DFT results

At the SCAN level, trigonal ordered TaS1.5Se0.5 [#156] shows a density of states at the Fermi level of 0.776 states/eV per atom. At the PBE+D3(BJ)-ATM level, tetragonal ScPO4 [#82] shows a shear modulus (Hill average) of 5.83 GPa, a Young's modulus (Hill average) of 14.00 GPa, an elastic constant C11 of 26.48 GPa, an elastic constant C12 of -11.98 GPa and an elastic constant C13 of 4.74 GPa.